DFT results

LAK + Boltzmann transport with a constant relaxation time gives LaHg3 (space group P63/mmc) (r2SCAN structure) (remark: the same calculation in r2SCAN missed its lab check on Hall coefficients for a constant mean free path; the mean Hall coefficient's sign depends on the scattering that is assumed) an ordinary Hall effect (OHE) coefficient in a weak a-axis magnetic field at 295 K (negative for electrons) of -1.24 ×10⁻¹⁰ m³/C, an ordinary Hall resistivity per unit field ρH/B at 295 K for weak B along c (negative for electron-like conduction) of -1.07 ×10⁻¹⁰ m³/C and a direction-averaged ordinary low-field Hall coefficient RH at 295 K (negative for electrons) of -1.18 ×10⁻¹⁰ m³/C.
HSE06 + Boltzmann transport with a constant relaxation time predicts that γ''-NbNi3 (space group I4/mmm) (r2SCAN structure) (remark: the same calculation in r2SCAN missed its lab check on Hall coefficients for a constant mean free path) has an ordinary Hall effect (OHE) coefficient in a weak a-axis magnetic field at 295 K (negative for electrons) of 1.04 ×10⁻¹⁰ m³/C, an ordinary Hall resistivity per unit field ρH/B at 295 K for weak B along c (negative for electron-like conduction) of 2.56 ×10⁻¹⁰ m³/C and a direction-averaged ordinary low-field Hall coefficient RH at 295 K (negative for electrons) of 1.55 ×10⁻¹⁰ m³/C.